Simulation summary

| Compound | Symmetry | Case | Theory | Remark | Result |
|---|---|---|---|---|---|
| β-gallium(III) oxide | - | Be_Ga–F_O complex, charge 0, at a 4-fold site of Ga and a 3-fold site of O, Cs symmetry, atom: the defect's Be, with 3 O as neighbours | r²SCAN | - | Einstein frequency along the stiffest axis (all other atoms fixed) 803 cm⁻¹; ν̃_E (intermediate-stiffness axis, all other atoms fixed) 733 cm⁻¹; Einstein-oscillator wavenumber ν̃_E for one atom vibrating along its axis of smallest force constant in an otherwise rigid lattice 405 cm⁻¹ |
| 3C-silicon carbide | F-43m | C_Si–N_C complex, 3C polytype, charge 0, C3v symmetry, atom: the defect's N, with 3 Si as neighbours | r²SCAN | - | Einstein frequency along the stiffest axis (all other atoms fixed) 742 cm⁻¹; ν̃_E (intermediate-stiffness axis, all other atoms fixed) 741 cm⁻¹; Einstein-oscillator wavenumber ν̃_E for one atom vibrating along its axis of smallest force constant in an otherwise rigid lattice 480 cm⁻¹ |
| wurtzite gallium nitride | - | B_Ga–P_N complex, charge 0, Cs symmetry, atom: the defect's B, with 3 N and 1 P as neighbours | r²SCAN | - | Einstein frequency along the stiffest axis (all other atoms fixed) 754 cm⁻¹; ν̃_E (intermediate-stiffness axis, all other atoms fixed) 615 cm⁻¹; Einstein-oscillator wavenumber ν̃_E for one atom vibrating along its axis of smallest force constant in an otherwise rigid lattice 600 cm⁻¹ |
| germanium-I | - | Al_Ge–N_Ge complex, at the measured lattice, charge -2, Cs symmetry, atom: the defect's Al, with 1 N and 3 Ge as neighbours | r²SCAN | the cell may be too small | Einstein frequency along the stiffest axis (all other atoms fixed) 396 cm⁻¹; ν̃_E (intermediate-stiffness axis, all other atoms fixed) 291 cm⁻¹; Einstein-oscillator wavenumber ν̃_E for one atom vibrating along its axis of smallest force constant in an otherwise rigid lattice 271 cm⁻¹ |
| h-boron nitride | - | C_N–Mg_B complex, at the measured lattice, charge 0, C1 symmetry, atom: the defect's C, with 2 B and 1 Mg as neighbours | PBEsol | - | Einstein frequency along the stiffest axis (all other atoms fixed) 1084 cm⁻¹ |
| m-zirconium dioxide | - | S_O center, charge 0, at a 3-fold site of O, C1 symmetry, atom: the defect's S, with 4 Zr and 7 O as neighbours | HSE06 at r2SCAN's lattice | - | Einstein frequency along the stiffest axis (all other atoms fixed) 489 cm⁻¹ |
| bixbyite In2O3 | Ia-3 | Ga on In's site next to N on O's site, charge 0, C1 symmetry, atom: the defect's N, with 1 Ga, 3 In and 1 O as neighbours | HSE06 at r2SCAN's lattice | - | Einstein frequency along the stiffest axis (all other atoms fixed) 566 cm⁻¹ |
| cubic gallium arsenide | - | As_Ga–Be_Ga complex, charge 0, Cs symmetry, atom: the defect's Be, with 4 As as neighbours | r²SCAN | - | Einstein frequency along the stiffest axis (all other atoms fixed) 467 cm⁻¹; ν̃_E (intermediate-stiffness axis, all other atoms fixed) 462 cm⁻¹; Einstein-oscillator wavenumber ν̃_E for one atom vibrating along its axis of smallest force constant in an otherwise rigid lattice 433 cm⁻¹ |